Calculated properties

bare TiN(100) surface, reaction Si(nPr)Cl3 → SiC3H7Cl2* + Cl* (Si(nPr)Cl3 = trichloro(propyl)silane), surface cell area 1.16 nm², p = 10 Pa by transition-state theory on rev-vdW-DF2//r2SCAN+rVV10 (remark: this method missed its lab check on sticking probabilities; its electronic state is in doubt; with estimated vibrations) → Arrhenius activation energy E_a with the adsorbed state as initial state, T = 250 °C 1.24 eV, base-10 logarithm of the unimolecular rate constant from the adsorbed state in s⁻¹ at 250 °C 1.1, log10 of the reverse rate constant in s⁻¹ at 250 °C -5.4, log10 of the reaction probability per surface collision at 250 °C -3.0